Simulation summary

Calculations on a neutral vacancy on the Ge sublattice (site 2 of 2) in ordered Ge₁.₅Si₁.₅N₄ [C2] (supercell of 28 atoms) with LDA yield a total spin moment per cell of 4 Bohr magnetons and a largest single-site spin moment (m_max) of 0.440 Bohr magnetons.
Calculations on a neutral vacancy on the N sublattice in AlBNP [R3m] (supercell of 28 atoms) with PBE+D3(BJ) yield a total spin moment per cell of 0.996 Bohr magnetons and a largest single-site spin moment (m_max) of 0.153 Bohr magnetons.
Calculations on a neutral vacancy on the Mo sublattice in ordered W₀.₅Mo₀.₅SeTe [P3m1] (supercell of 24 atoms) with LDA (remark: doubtful: the moment doesn't fit the electron count, so bands are partly filled on this k-mesh) yield a total spin moment per cell of 0.519 Bohr magnetons and a largest single-site spin moment (m_max) of 0.046 Bohr magnetons.
Calculations on a neutral vacancy on the Sc sublattice in ScCu₂AlO₄ [P2/m] (supercell of 32 atoms) with GGA-PBE (remark: doubtful) yield a total spin moment per cell of 0.052 Bohr magnetons and a largest single-site spin moment (m_max) of 0.014 Bohr magnetons.
With optB88-vdW, we obtain for a neutral vacancy on the In sublattice in ordered Al₀.₅InGa₀.₅O₃ [P6̄m2] (supercell of 40 atoms) a total spin moment per cell of 2.997 Bohr magnetons and a largest single-site spin moment (m_max) of 0.308 Bohr magnetons.
With r²SCAN, we obtain for a neutral B interstitial in Ga₂BAs₃ [P3m1] (supercell of 24 atoms) (remark: doubtful) a total spin moment per cell of 0.330 Bohr magnetons and a largest single-site spin moment (m_max) of 0.035 Bohr magnetons.
With r2SCAN+D3(BJ)-ATM, we obtain for a C-on-N substitution (site 1 of 5) in YSc₂In₂N₅ [Imm2] (sublattice concentration 1/15) a total spin moment per cell of 1 Bohr magnetons and a largest single-site spin moment (m_max) of 0.479 Bohr magnetons.
Calculations on an O-on-N substitution in Ga₄NPAs₂ [I4̄] (sublattice concentration 1/4) with GGA-PBEsol (remark: doubtful) yield a total spin moment per cell of 0.327 Bohr magnetons and a largest single-site spin moment (m_max) of 0.018 Bohr magnetons.